Simulation summary

| crystal | space group | case | theory | result |
|---|---|---|---|---|
| Cl₃₂Li₂₄Mn₃Sn | I4/mmm | - | r²SCAN+U | shear modulus 19 GPa; Young's modulus 47 GPa |
| Co₆GeMn₅ | Immm | neutral cobalt monovacancy, Co-rich | r2SCAN | defect formation energy 1.9 eV |
| GaRuO4 | P21/c | - | r2SCAN | net moment 0.0 μB per atom |
| AuCaCd (101) | Pnma | - | r2SCAN | surface energy 0.8 J/m² |
| Er3Cu4Ge4 | Immm | (011) surface | r2SCAN | work function 3.9 eV |
| AgMg2InTe4 | I-42m | - | PBEsol | net moment 0.0 μB per atom |
| ordered Hg₀.₇₅Cd₀.₂₅Te | P4̄3m | - | r2SCAN | shear modulus 14 GPa; Young's modulus 37 GPa |
| GaNTi₃ | Pm3̄m | - | r2SCAN | density 5.51 g/cm³; energy above competing phases 110 meV/atom; cohesive energy 5.39 eV/atom; states at Fermi level 0.83 per eV per atom |